Calculations on a palladium substitutional on aluminum in alpha-Al2O3 (No. 167) (charge +1, atom: O with 3 Al at 1.86 to 1.98 Å and 1 Pd at 1.98 Å, 2.0 Å from the defect) with r2SCAN ΔSCF (remark: such values missed their lab check) yield a ΔEB(O 1s) relative to the perfect crystal of 0.45 eV, an initial-state component of the oxygen 1s XPS chemical shift, referenced to the defect-free host of 1.25 eV and a ΔEB(O 1s) due to final-state effects (vs. the pristine host) of -0.80 eV.